DFT results

| crystal | symmetry | functional | result |
|---|---|---|---|
| tetragonal RhTiHf2 | P4/mmm, #123 | DFT (r2SCAN) | absorptive part of the interband relative permittivity at 0.5 eV 46; absorptive part of the interband relative permittivity at 0.75 eV 26; absorptive part of the interband relative permittivity at 1 eV 29; absorptive part of the interband relative permittivity at 1.25 eV 32; absorptive part of the interband relative permittivity at 1.5 eV 31; absorptive part of the interband relative permittivity at 2 eV 24 |
| triclinic Ni3Mn2SbP6O24 | P1, #1 | r²SCAN+U | n(Ni 3d) per atom summed over filled states 8.1; occupied Ni 3d band centre relative to E_F -2.52 eV; n(Mn 3d) per atom summed over filled states 4.9; occupied Mn 3d band centre relative to E_F -3.91 eV; n(Sb 5s) per atom summed over filled states 0.7; occupied Sb 5s band centre relative to E_F -10.74 eV |